At the rev-vdW-DF2 level, an atomically thin sheet of WS2 (tungsten(IV) sulfide) (two layers, turned 180°, S over W) shows a computed direct gap Eg,dir of 1.850 eV.

At the LAK level, Fe2CuPtNi4 (P2/m) (1 + 1 superlattice) shows a net spin moment of 1.19 Bohr magnetons per atom.